DFT results

Q: What does PBEsol give for the (010) face of ordered Sc₀.₆Ga₀.₂Al₀.₂N [Imm2] (8.8 Å film)?
A: The surface energy σ is 1.12 J/m2.

Task: estimate the TM result for the (100) face of Mn₃Fe₄ [C2/m] (8.0 Å film) (remark: doubtful: it includes the strain energy of another functional's geometry).
Answer: surface energy σ 3.50 J/m2

Task: estimate the SevenNet-0 (machine-learned potential) result for the (010) face of Ca₂Cu₂Ga [C2/c] (11.1 Å film).
Answer: surface energy σ 0.65 J/m2

Q: What does PBEsol give for the (100) surface of LaCo2Ga5 [Immm] (4.0 Å film)?
A: The surface energy σ is 1.40 J/m2.

Q: What does HSE06 give for the (100) face of BaPt₂Zn₂ [I4/mmm] (10.8 Å film) (remark: doubtful: it includes the strain energy of another functional's geometry)?
A: The surface energy σ is 0.87 J/m2.

Q: What does HISS+SOC give for the (100) face of TaRh₂Zn [I4/mmm] (8.1 Å film) (remark: doubtful: it includes the strain energy of another functional's geometry)?
A: The surface energy σ is 2.69 J/m2.

Q: What does HSE06 give for the (110) face of Al₂SiTe [I4̄2d] (18.9 Å film)?
A: The surface energy σ is 0.71 J/m2.

Task: estimate the EAM (force field) result for the (110) face of TaPd₂Cu [P4/mmm] (4.0 Å film).
Answer: surface energy σ 1.65 J/m2